First-principles data

Within r2SCAN+rVV10 with HSE06 band edges, Fm-3m NaI(100) on top of Fd-3m Si(111) is found to have a valence band offset Ev(NaI) − Ev(Si) of -2.56 eV and a conduction band offset Ec(NaI) − Ec(Si) of 0.796 eV.
Cm InGa3N4(010) [wurtzite (11-20)] on F-43m GaP(100) was studied in r2SCAN+rVV10 with HSE06 band edges, where its valence band offset Ev(InGa3N4) − Ev(GaP) equals -0.704 eV and its conduction band offset Ec(InGa3N4) − Ec(GaP) equals -0.729 eV.
Within r2SCAN+rVV10 with HSE06 band edges, P63/mmc InSe(0001) on R-3m RbLaSe2(0001) is found to have a valence band offset Ev(InSe) − Ev(RbLaSe2) of -1.43 eV and a conduction band offset Ec(InSe) − Ec(RbLaSe2) of -3.18 eV.
Within r2SCAN+rVV10 with HSE06 band edges, R-3m RbNdO2(0001) on P42/mnm SnO2(100) (remark: 4f levels left out) is found to have a valence band offset Ev(RbNdO2) − Ev(SnO2) of 2.79 eV and a conduction band offset Ec(RbNdO2) − Ec(SnO2) of 4.73 eV.
I-42d CuInSe2(110) on top of F-43m BAs(110) was studied in r2SCAN+rVV10 with HSE06 band edges, where its valence band offset Ev(CuInSe2) − Ev(BAs) equals -0.442 eV and its conduction band offset Ec(CuInSe2) − Ec(BAs) equals -1.45 eV.
Within r2SCAN+rVV10 with HSE06 band edges, P-3m1 CaMg2Sb2(0001) on P-3m1 CaMg2As2(10-11) is found to have a valence band offset Ev(CaMg2Sb2) − Ev(CaMg2As2) of 0.426 eV and a conduction band offset Ec(CaMg2Sb2) − Ec(CaMg2As2) of -0.242 eV.
Pnma SrHfO3(001) on Fm-3m RbBr(110) was studied in r2SCAN+rVV10 with HSE06 band edges, where its valence band offset Ev(SrHfO3) − Ev(RbBr) equals 0.792 eV and its conduction band offset Ec(SrHfO3) − Ec(RbBr) equals 1.17 eV.
Within r2SCAN+rVV10 with HSE06 band edges, R-3m Cs2O(0001) on top of Fm-3m MgO(100) is found to have a valence band offset Ev(Cs2O) − Ev(MgO) of 3.85 eV and a conduction band offset Ec(Cs2O) − Ec(MgO) of -0.573 eV.
Pnma SrCaGe(001) on top of P42/mnm SnO2(100) was studied in r2SCAN+rVV10 with HSE06 band edges, where its valence band offset Ev(SrCaGe) − Ev(SnO2) equals 3.42 eV and its conduction band offset Ec(SrCaGe) − Ec(SnO2) equals 1.42 eV.
Within r2SCAN+rVV10 with HSE06 band edges, Pnma SrH2(011) on top of I-42d CuInS2(101) is found to have a valence band offset Ev(SrH2) − Ev(CuInS2) of -1.10 eV and a conduction band offset Ec(SrH2) − Ec(CuInS2) of 1.93 eV.
Within r2SCAN+rVV10 with HSE06 band edges, Cmc21 Sr2Nb2O7(010) on top of Pm-3m BaSnO3(110) is found to have a valence band offset Ev(Sr2Nb2O7) − Ev(BaSnO3) of -0.141 eV and a conduction band offset Ec(Sr2Nb2O7) − Ec(BaSnO3) of 1.33 eV.
Fm-3m SrTe(100) on top of I41/a ZrGeO4(001) was studied in r2SCAN+rVV10 with HSE06 band edges, where its valence band offset Ev(SrTe) − Ev(ZrGeO4) equals 3.41 eV and its conduction band offset Ec(SrTe) − Ec(ZrGeO4) equals -0.216 eV.
P63mc GaN(10-10) on P63/mmc MoTe2(0001) was studied in r2SCAN+rVV10 with HSE06 band edges, where its valence band offset Ev(GaN) − Ev(MoTe2) equals -1.23 eV and its conduction band offset Ec(GaN) − Ec(MoTe2) equals 0.766 eV.
Within r2SCAN+rVV10 with HSE06 band edges, Pbcn BiVO4(010) on top of Cmcm Ta3N5(110) is found to have a valence band offset Ev(BiVO4) − Ev(Ta3N5) of -1.73 eV and a conduction band offset Ec(BiVO4) − Ec(Ta3N5) of -0.416 eV.
P42/ncm AuBr(001) on top of C2/m Ga2O3(100) was studied in r2SCAN+rVV10 with HSE06 band edges, where its valence band offset Ev(AuBr) − Ev(Ga2O3) equals 2.06 eV and its conduction band offset Ec(AuBr) − Ec(Ga2O3) equals 0.395 eV.
I-42d CuInTe2(001) on top of Pm-3m SrTiO3(100) was studied in r2SCAN+rVV10 with HSE06 band edges, where its valence band offset Ev(CuInTe2) − Ev(SrTiO3) equals 1.21 eV and its conduction band offset Ec(CuInTe2) − Ec(SrTiO3) equals -1.29 eV.
R-3m KLaTe2(10-14) on top of F-43m InSb(110) was studied in r2SCAN+rVV10 with HSE06 band edges, where its valence band offset Ev(KLaTe2) − Ev(InSb) equals -0.972 eV and its conduction band offset Ec(KLaTe2) − Ec(InSb) equals 0.899 eV.
Within r2SCAN+rVV10 with HSE06 band edges, I4/mmm Bi2O2Te(103) on R-3m SnSb2Te4(0001) is found to have a valence band offset Ev(Bi2O2Te) − Ev(SnSb2Te4) of 0.132 eV and a conduction band offset Ec(Bi2O2Te) − Ec(SnSb2Te4) of 0.115 eV.
Within r2SCAN+rVV10 with HSE06 band edges, C2/c Y2GeO5(10-1) on top of P21/c TaON(11-1) is found to have a valence band offset Ev(Y2GeO5) − Ev(TaON) of -1.66 eV and a conduction band offset Ec(Y2GeO5) − Ec(TaON) of 1.12 eV.
Within r2SCAN+rVV10 with HSE06 band edges, P42/mnm ZnF2(101) on P42/mnm FeF2(101) is found to have a valence band offset Ev(ZnF2) − Ev(FeF2) of -3.69 eV and a conduction band offset Ec(ZnF2) − Ec(FeF2) of -1.25 eV.
Fd-3m CoAl2O4(111) on top of Cmcm Ta3N5(110) was studied in r2SCAN+rVV10 with HSE06 band edges, where its valence band offset Ev(CoAl2O4) − Ev(Ta3N5) equals -0.227 eV and its conduction band offset Ec(CoAl2O4) − Ec(Ta3N5) equals 2.63 eV.
P63/mmc WS2(0001) on P63/mmc MoSe2(0001) was studied in r2SCAN+rVV10 with HSE06 band edges, where its valence band offset Ev(WS2) − Ev(MoSe2) equals -0.256 eV and its conduction band offset Ec(WS2) − Ec(MoSe2) equals -0.153 eV.
Within r2SCAN+rVV10 with HSE06 band edges, F-43m CdS(110) on Pm-3m Na3OCl(100) is found to have a valence band offset Ev(CdS) − Ev(Na3OCl) of -0.474 eV and a conduction band offset Ec(CdS) − Ec(Na3OCl) of -2.02 eV.
Within r2SCAN+rVV10 with HSE06 band edges, P-3m1 SrZn2As2(0001) on F-43m InP(111)A, fit 2 is found to have a valence band offset Ev(SrZn2As2) − Ev(InP) of 0.673 eV and a conduction band offset Ec(SrZn2As2) − Ec(InP) of 0.378 eV.
Within r2SCAN+rVV10 with HSE06 band edges, Pnnm InS(010) on top of P63/mmc WSe2(0001) is found to have a valence band offset Ev(InS) − Ev(WSe2) of -1.44 eV and a conduction band offset Ec(InS) − Ec(WSe2) of -0.972 eV.
Within r2SCAN+rVV10 with HSE06 band edges, R-3m KLaO2(0001) on top of P63/mmc MoSe2(0001) is found to have a valence band offset Ev(KLaO2) − Ev(MoSe2) of 0.366 eV and a conduction band offset Ec(KLaO2) − Ec(MoSe2) of 4.09 eV.
Within r2SCAN+rVV10 with HSE06 band edges, P-3m1 La2O2Se(0001) on top of R-3c Al2O3(01-12), fit 2 is found to have a valence band offset Ev(La2O2Se) − Ev(Al2O3) of 1.97 eV and a conduction band offset Ec(La2O2Se) − Ec(Al2O3) of -2.97 eV.
Within r2SCAN+rVV10 with HSE06 band edges, P4/nmm Bi2OS2(001) on top of Ibam SiSe2(110) is found to have a valence band offset Ev(Bi2OS2) − Ev(SiSe2) of 0.735 eV and a conduction band offset Ec(Bi2OS2) − Ec(SiSe2) of -0.982 eV.
P212121 Ag2GeO3(001) on top of Aea2 Si2CN4(100) was studied in r2SCAN+rVV10 with HSE06 band edges, where its valence band offset Ev(Ag2GeO3) − Ev(Si2CN4) equals 0.215 eV and its conduction band offset Ec(Ag2GeO3) − Ec(Si2CN4) equals -4.31 eV.
F-43m ErNiSb(110) on Fd-3m La2Hf2O7(110) was studied in r2SCAN+rVV10 with HSE06 band edges (remark: 4f levels left out), where its valence band offset Ev(ErNiSb) − Ev(La2Hf2O7) equals 4.40 eV and its conduction band offset Ec(ErNiSb) − Ec(La2Hf2O7) equals -1.11 eV.
F-43m CdTe(110) on P-4m2 AlInAs2(112) [zincblende (110)] was studied in r2SCAN+rVV10 with HSE06 band edges, where its valence band offset Ev(CdTe) − Ev(AlInAs2) equals -0.224 eV and its conduction band offset Ec(CdTe) − Ec(AlInAs2) equals -0.331 eV.
Within r2SCAN+rVV10 with HSE06 band edges, R3c BiAlO3(11-20) on top of I-42d CuAlS2(110) is found to have a valence band offset Ev(BiAlO3) − Ev(CuAlS2) of -1.96 eV and a conduction band offset Ec(BiAlO3) − Ec(CuAlS2) of -1.41 eV.